Calculated properties

* a-InGaZnO₄ at a low density of 5.53 g/cm³, Zn atom (bonded to 4 O; 3.09 Å from the defect) at an O vacancy holding one H (charge +1; as H on metal; the missing O was bonded to 1 In and 2 Zn; nearest metals Zn at 1.5 Å, Zn at 1.6 Å, In at 2.5 Å, Ga at 2.9 Å and Zn at 3.4 Å): r2SCAN meta-GGA (remark: not checked against measurements; a learned potential made the glass; without the cell's charged background, about 0.2 eV higher per unit of positive charge; with the core hole its sign may differ) initial-state ΔBE(Zn 1s) vs. the Zn mean in the defect-free film -0.03 eV, initial-state Zn 1s core-level binding energy shift relative to the same atom in the defect-free structure -0.30 eV